Compound; Symmetry; Method; Heat of formation [eV atom⁻¹]
Y3RuAl3Sn2; P-62m; PET-MAD-S 1.6 (machine-learned potential); -0.76
Cu2STe; I-42d; DFT (r2SCAN); -0.18